Computed values

With RPBE, we obtain for cobalt at the Σ5 (310)[001] symmetric tilt grain boundary in bcc niobium (1 solute atom per 0.86 nm²) (remark: the same calculation in r2SCAN missed its lab check; the two sides sheared, so it depends on the coverage) a minimum segregation energy over all sites, relative to a substitutional site in bulk Nb (negative if bound) of -0.90 eV.